Computed values

Q: What does ωB97X-D3(BJ) give for the gas-phase reaction Hf(CH3O)3Cp + SiH3NHSiH3 → Hf(N(SiH3)2)(CH3O)3 + CpH (second reactant: a molecular model of an imide bridge; surface modeled: silicon nitride)?
A: The reaction entropy at 298 K and 1 bar is 3.6 J/(mol K) and the zero-point contribution to the reaction enthalpy is -3.1 kJ/mol.

Q: What does ωB97X-D3(BJ) give for the reaction of MoO2Br2 with H2O2 to form MoO2(OOH)Br and HBr in the gas phase?
A: The reaction entropy at 298 K and 1 bar is -13.3 J/(mol K) and the zero-point contribution to the reaction enthalpy is -10.0 kJ/mol.

Task: estimate the ωB97X-D3(BJ) result for the bimolecular gas-phase exchange Ga(CH3)3 + TiCl4 → Ga(CH3)2Cl + Ti(CH3)Cl3.
Answer: reaction entropy at 298 K and 1 bar 15.8 J/(mol K) and zero-point contribution to the reaction enthalpy -0.6 kJ/mol

Task: estimate the ωB97X-D3(BJ) result for the gas-phase reaction HF + Si(NH2)4 → NH3 + SiF(NH2)3 (second reactant: a molecular model of an amino group; surface modeled: silicon nitride).
Answer: reaction entropy at 298 K and 1 bar 26.5 J/(mol K) and zero-point contribution to the reaction enthalpy 2.1 kJ/mol

Task: estimate the ωB97X-D3(BJ) result for the gas-phase oxidative insertion of Rh(cod)(acac) into SiH4 to form RhH(SiH3)(cod)(acac) (acac: acetylacetonate, cod: 1,5-cyclooctadiene) (remark: a species has a lower, rearranged form).
Answer: reaction entropy at 298 K and 1 bar -135.1 J/(mol K) and zero-point contribution to the reaction enthalpy 8.4 kJ/mol

Task: estimate the ωB97X-D3(BJ) result for the gas-phase reaction Si(CH3)2(N(CH3)2)2 + SiH(OSiH3)3 → Si(CH3)2(N(CH3)2)(Si(OSiH3)3) + HN(CH3)2 (second reactant: a molecular model of a hydride; surface modeled: silica).
Answer: reaction entropy at 298 K and 1 bar -2.7 J/(mol K) and zero-point contribution to the reaction enthalpy 6.1 kJ/mol

Q: What does ωB97X-D3(BJ) give for the gas-phase reaction of RhCl(CO) with HI giving the oxidative-addition product RhHClI(CO)?
A: The reaction entropy at 298 K and 1 bar is -132.2 J/(mol K) and the zero-point contribution to the reaction enthalpy is 10.8 kJ/mol.

Q: What does ωB97X-D3(BJ) give for the gas-phase protolysis Rh(acac)(cod) + HCOOH → Rh(HCOO)(cod) + Hacac (Hacac: acetylacetone (enol), acac: acetylacetonate, cod: 1,5-cyclooctadiene)?
A: The reaction entropy at 298 K and 1 bar is 18.9 J/(mol K) and the zero-point contribution to the reaction enthalpy is -1.4 kJ/mol.

Task: estimate the ωB97X-D3(BJ) result for the gas-phase silylation Ru(C2H5)Cp(CO)2 + SiHCl3 → Ru(SiCl3)Cp(CO)2 + C2H6.
Answer: reaction entropy at 298 K and 1 bar -26.7 J/(mol K) and zero-point contribution to the reaction enthalpy 4.5 kJ/mol

Q: What does ωB97X-D3(BJ) give for the gas-phase ligand exchange SiHCl3 + Al(N(CH3)2)3 → SiCl3N(CH3)2 + AlH(N(CH3)2)2?
A: The reaction entropy at 298 K and 1 bar is 25.2 J/(mol K) and the zero-point contribution to the reaction enthalpy is -2.5 kJ/mol.

Q: What does ωB97X-D3(BJ) give for the bimolecular gas-phase exchange IrF6 + SiCl4 → IrClF5 + SiCl3F?
A: The reaction entropy at 298 K and 1 bar is 27.2 J/(mol K) and the zero-point contribution to the reaction enthalpy is -0.1 kJ/mol.

Q: What does ωB97X-D3(BJ) give for the gas-phase reaction HfCpCl3 + cyclo[OSiH2OSiH2OSiH2] → Hf(OSiH2OSiH2OSiH2(cyclo[CHCHCHCHCH]))Cl3 (second reactant: a molecular model of a siloxane ring of three Si; surface modeled: silica) (remark: the new group bends back onto the metal, which a surface may not allow)?
A: The reaction entropy at 298 K and 1 bar is -173.6 J/(mol K) and the zero-point contribution to the reaction enthalpy is -0.3 kJ/mol.

Task: estimate the ωB97X-D3(BJ) result for the bimolecular gas-phase exchange HfCl4 + Si2H6 → HfHCl3 + SiH3SiH2Cl.
Answer: reaction entropy at 298 K and 1 bar 29.2 J/(mol K) and zero-point contribution to the reaction enthalpy -1.2 kJ/mol

Q: What does ωB97X-D3(BJ) give for the gas-phase oxidative addition Ru(CH3)Cp(CO) + HCl → RuH(CH3)CpCl(CO) (remark: a species has a lower, rearranged form)?
A: The reaction entropy at 298 K and 1 bar is -161.5 J/(mol K) and the zero-point contribution to the reaction enthalpy is 16.1 kJ/mol.

Task: estimate the ωB97X-D3(BJ) result for the bimolecular gas-phase addition step CH3OH + VOCl3 → V(CH3O)(OH)Cl3.
Answer: reaction entropy at 298 K and 1 bar -151.1 J/(mol K) and zero-point contribution to the reaction enthalpy 3.3 kJ/mol

Task: estimate the ωB97X-D3(BJ) result for the reaction of CuCl with N2H4 to form Cu(NH2NH) and HCl in the gas phase.
Answer: reaction entropy at 298 K and 1 bar 3.4 J/(mol K) and zero-point contribution to the reaction enthalpy -14.3 kJ/mol

Q: What does ωB97X-D3(BJ) give for the gas-phase oxidative addition CoCp(CO) + SiH2Cl2 → CoH(SiHCl2)Cp(CO)?
A: The reaction entropy at 298 K and 1 bar is -195.0 J/(mol K) and the zero-point contribution to the reaction enthalpy is 9.4 kJ/mol.

Task: estimate the ωB97X-D3(BJ) result for the gas-phase ligand exchange CrO2Cl2 + AlH3 → CrH(O)2Cl + AlH2Cl (remark: a species has a lower, rearranged form).
Answer: reaction entropy at 298 K and 1 bar 25.1 J/(mol K) and zero-point contribution to the reaction enthalpy 3.9 kJ/mol

Task: estimate the ωB97X-D3(BJ) result for the gas-phase reaction WCl5 + cyclo[NHSiH2NHSiH2] → W(NHSiH2NHSiH2Cl)Cl4 (second reactant: a molecular model of a silazane ring of two Si; surface modeled: silicon nitride) (remark: a structure keeps a stray imaginary mode).
Answer: reaction entropy at 298 K and 1 bar -153.5 J/(mol K) and zero-point contribution to the reaction enthalpy 7.7 kJ/mol

Q: What does ωB97X-D3(BJ) give for the reaction of InF3 with N2H4 to form In(NH2NH)F2 and HF in the gas phase?
A: The reaction entropy at 298 K and 1 bar is 1.3 J/(mol K) and the zero-point contribution to the reaction enthalpy is -8.9 kJ/mol.

Q: What does ωB97X-D3(BJ) (ωB97X-V for some structures) give for the gas-phase reaction of Ru(C6H6) with Si2H6 giving the oxidative-addition product Ru(C6H6)(SiH3)2 (remark: a species has a lower, rearranged form; the bond is only partly broken in the product; a species is a high-lying triplet, not what would really form)?
A: The reaction entropy at 298 K and 1 bar is -140.8 J/(mol K) and the zero-point contribution to the reaction enthalpy is 7.5 kJ/mol.

Q: What does ωB97X-D3(BJ) give for the gas-phase silylation BCl3 + SiH2Cl2 → BCl2SiHCl2 + HCl?
A: The reaction entropy at 298 K and 1 bar is 6.4 J/(mol K) and the zero-point contribution to the reaction enthalpy is -5.5 kJ/mol.

Q: What does ωB97X-D3(BJ) give for the reaction of ZnCl2 with CH3OH to form Zn(CH3O)Cl and HCl in the gas phase?
A: The reaction entropy at 298 K and 1 bar is 4.4 J/(mol K) and the zero-point contribution to the reaction enthalpy is -11.7 kJ/mol.

Task: estimate the ωB97X-D3(BJ) result for the gas-phase oxidative addition IrCp(CO) + H2O → IrHCp(OH)(CO).
Answer: reaction entropy at 298 K and 1 bar -160.7 J/(mol K) and zero-point contribution to the reaction enthalpy 5.9 kJ/mol